First-principles data

When Re on W's site in amorphous W39Si23N38 (mean over sites) is calculated with PBEsol on r²SCAN geometries (remark: not checked against measurements; a learned potential made the glass; sites were chosen for an easy hop of the host's atom), the binding energy to a neighbouring W vacancy (positive if they attract) is 0.12 eV, the barrier to hop into a neighbouring W vacancy is 1.28 eV and the activation energy of the vacancy hop relative to W's own (barrier difference less binding) is -0.27 eV.